First-principles data

When tetragonal LuNiBC (P4/nmm, no. 129) is calculated with r2SCAN+rVV10, the bulk modulus B0 is 182 GPa.

We ran DFT (r2SCAN) on tetragonal HfSiO4 (hafnium silicate) (I41/amd, no. 141) and found that its bulk modulus B0 is 237 GPa.

When Ca3TeO6 (P21/c) is calculated with DFT (r2SCAN), the bulk modulus B0 is 126 GPa.

When trigonal lithium niobate is calculated with DFT (r2SCAN), the bulk modulus B0 is 117 GPa. In experiments on it, the bulk modulus is 112 GPa.

When orthorhombic Ti5Si4 (Pnma, no. 62) is calculated with DFT (r2SCAN), the bulk modulus B0 is 150 GPa.

When cubic YGa3 (Pm-3m, no. 221) is calculated with DFT (r2SCAN), the bulk modulus B0 is 73 GPa.

When CsAlO2 (Fd-3m) is calculated with DFT (r2SCAN), the bulk modulus B0 is 102 GPa.

We ran DFT (r2SCAN) on In3GaN4 (Cm) and found that its bulk modulus B0 is 150 GPa.

When orthorhombic La3Ga8 (Immm, no. 71) is calculated with DFT (r2SCAN), the bulk modulus B0 is 73 GPa.

When orthorhombic CrIrO4 (Cmmm, no. 65) is calculated with DFT (r2SCAN), the bulk modulus B0 is 257 GPa.

We ran DFT (r2SCAN) on cubic ScAu2In (Fm-3m, no. 225) and found that its bulk modulus B0 is 117 GPa.

When Ba2InTaO6 (Fm-3m) is calculated with DFT (r2SCAN), the bulk modulus B0 is 160 GPa.

When orthorhombic Mn3FeGe2 (Amm2, no. 38) is calculated with DFT (r2SCAN), the bulk modulus B0 is 97 GPa.

We ran r2SCAN+rVV10 on tetragonal BaCdAsF (P4/nmm, no. 129) and found that its bulk modulus B0 is 53 GPa.

When G-phase Sc6Ni16Ge7 is calculated with DFT (r2SCAN), the bulk modulus B0 is 162 GPa.

When rhombohedral Zn3Al2Te6 (R3, no. 146) is calculated with DFT (r2SCAN), the bulk modulus B0 is 36 GPa.

When orthorhombic CaYNi (Cmcm, no. 63) is calculated with DFT (r2SCAN), the bulk modulus B0 is 38 GPa.

When tetragonal Hf3Rh2C2 (I4/mmm, no. 139) is calculated with DFT (r2SCAN), the bulk modulus B0 is 220 GPa.

We ran DFT (r2SCAN) on Ni5O6 (C2/m) and found that its bulk modulus B0 is 171 GPa.

We ran r2SCAN+rVV10 on tetragonal YTe2 (P4/nmm, no. 129) and found that its bulk modulus B0 is 65 GPa.

When Bi2SeS2 (R-3m) is calculated with r2SCAN+D4, the bulk modulus B0 is 32 GPa.

When monoclinic Zr6C5 (C2/m, no. 12) is calculated with DFT (r2SCAN), the bulk modulus B0 is 192 GPa.

When Sc9Al3O2 (P-3m1) is calculated with DFT (r2SCAN), the bulk modulus B0 is 91 GPa.

When orthorhombic Zr3IrN (Cmcm, no. 63) is calculated with DFT (r2SCAN), the bulk modulus B0 is 184 GPa.

When orthorhombic CaCd2 (Imma, no. 74) is calculated with DFT (r2SCAN), the bulk modulus B0 is 42 GPa.

When hexagonal Hf2S (dihafnium sulfide) (P63/mmc, no. 194) is calculated with DFT (r2SCAN), the bulk modulus B0 is 140 GPa.

We ran DFT (r2SCAN) on orthorhombic ScFe6Ga6 (Immm, no. 71) and found that its bulk modulus B0 is 134 GPa.

We ran DFT (r2SCAN) on tetragonal LaMg6Ge2 (P4/mmm, no. 123) and found that its bulk modulus B0 is 52 GPa.

When orthorhombic HfFeAl (Amm2, no. 38) is calculated with DFT (r2SCAN), the bulk modulus B0 is 135 GPa.

We ran DFT (r2SCAN) on ZnSc2Se4 (Fd-3m) and found that its bulk modulus B0 is 69 GPa.

When alpha-Ga4GeO8 (C2/m) is calculated with DFT (r2SCAN), the bulk modulus B0 is 176 GPa.

We ran DFT (r2SCAN) on monoclinic Zr3TiN (P21/m, no. 11) and found that its bulk modulus B0 is 126 GPa.